Task: estimate the RPBE//rev-vdW-DF2 result for Si2H6 on Ru(10-15) in the presence of preadsorbed acac (1.8 ligands/nm²) (1.69 nm² cell, acac: acetylacetonate) (remark: the same calculation in rev-vdW-DF2 missed its lab check on clean surfaces; an adsorbed state may be short-lived; only a state on top of the layer, and a chemisorbed one may have been missed; it may split as it lands).
Answer: adsorption energy (negative if bound) 0.23 eV